Simulation summary

Crystal, Space group, System, Theory, Remark, Result
3C-SiC, F-43m, "Ir on Si's site, net spin 0 μB at charge +1 and 1 μB at charge 0", DD-r²SCAN + one-dimensional multiphonon theory with HSE06 coupling, "from an extrapolated curve; near or past the s-wave limit, so it only shows fast capture; such values missed their lab check badly, and real capture can be far faster", "direct multiphonon electron capture cross-section at 300 K, charge state +1 6e-14 cm²"
α-alumina, -, "complex formed by an oxygen vacancy and an oxygen vacancy, total spin moment of 0 μB in the 0 charge state and 1 μB in the -1 charge state", DD-r²SCAN + one-dimensional multiphonon theory with HSE06 coupling, "such values missed their lab check badly, and real capture can be far faster", "direct multiphonon electron capture cross-section at 300 K, charge state 0 4e-15 cm²"